DFT results

HSE06@PBE gives the (100) surface of Cd2SeTe (Pmn21) (6.7 Å film) an electron affinity χ of 3.76 eV.
DFT (PBEsol) gives La substituting for U (18-fold site) in hexagonal UCo4B (P6/mmm) (substituted fraction x = 1/6) (remark: doubtful) a density of states N(E) averaged over approximately EF ± 0.4 eV of 1.187 states/eV per atom, a degree of spin polarisation around EF of -30.76 %, a total spin magnetic moment of the cell of 5.993 μ_B and a maximum local spin moment of 1.182 μ_B.
hybrid DFT (HSE06) gives Ge substituting for Al (site 1 of 2) in InYAl2N4 (P3m1) (under +3% of biaxial strain in the (0001) plane (on the ordered crystal's own axes), 1 in 8) a calculated largest spacing between adjacent energy levels near the Fermi level of 1.889 eV and a calculated E_LUMO − E_HOMO of 0.000 eV.
DFT (r2SCAN) gives a neutral Se antisite on the Bi site in cubic NiBiSe (P2_13) (24-atom simulation cell) a mean radial shift ⟨Δr⟩ of the defect's first neighbours (negative if inward) of -0.166 Å and a maximum atomic displacement in the host lattice of 0.194 Å.